DFT results

Task: estimate the r2SCAN+rVV10 result for an inhibitor layer of butylphosphonic acid (bound by BuPO3H2 + OH* → PC4H10O3* + H2O) on a-SiO₂ with an OH site density of 4.1 sites/nm² (1.45 nm² cell, 0.7 molecules per nm²) (remark: one patch of a glass that a learned potential made; the reference surface relaxed to a lower form; the slab has a lower form).
Answer: ⟨d(O–Si)⟩ for bonds to the surface 1.64 angstrom, mean Q_Bader of a molecule's largest adsorbed fragment -0.83 e and change in the cell's dipole moment from the uninhibited surface (positive if its positive end points outward) 0.11 e Å